Calculated properties

| Formula | System | Method | Remark | Result |
|---|---|---|---|---|
| wurtzite AlN with B on 16.7% of the cation sites, with the dopants confined to every second basal plane | stress-free, Al40B8N48 cell, uniform polarization reversal through the layered hexagonal structure | DFT (PBEsol) | not checked against measurements | switching barrier 287.8 meV per formula unit; energy of the reversed state relative to the start, with the dopants left in place -0.2 meV per formula unit |
| gaseous SiClI2⁻ | singlet, anion of: chlorodiiodosilyl radical | ωB97X-D3(BJ) | - | Hirshfeld charge on the Si atom -0.05 e; Hirshfeld charge on the Cl atom -0.28 e; Hirshfeld charge on each I atom -0.33 e |
| O vacancy in amorphous In–Ga–Zn–O with a cation ratio In:Ga:Zn of 3:1:2 | sample #6, 168 atoms | DD-PBE0 + transition-state theory with r2SCAN prefactors | a learned potential made the glass; not checked against measurements; corrected for the glass's own relaxation; a lower path may be missing | activation energy of the defect's diffusivity (charge +2, 100 to 400 °C) 1.44 eV; log10 of the diffusivity's Arrhenius prefactor in cm²/s (charge +2, 100 to 400 °C) -1.1 |
| the gas-phase dissociative electron attachment e⁻ + SiF(OMe) → SiF⁻ + OCH3 | - | CCSD(T)//ωB97X-D3(BJ) | not checked against measurements | thermochemical threshold energy at 0 K 4.19 eV |